First-principles data

α-Al2O3 (R-3c), La on Al's site next to interstitial O, charge +2, spin 1, about C1 symmetry, nucleus: O with 1 O at 1.32 Å, 1 Al at 1.79 Å and 1 La at 2.52 Å, part of the defect, 3.96 Å from the atom with the most spin by HSE06 hybrid DFT => net p spin on the atom (in its PAW sphere) 0.444 electrons
quartz (SiO2) (P3_221), Ge-for-Si substitution paired with a Ga-for-Si substitution (GeSi–GaSi), charge +1, spin 1, about C1 symmetry, nucleus: O with 1 Ge at 1.83 Å and 1 Ga at 1.95 Å, with the most spin by HSE06 hybrid DFT => net p spin on the atom (in its PAW sphere) 0.711 electrons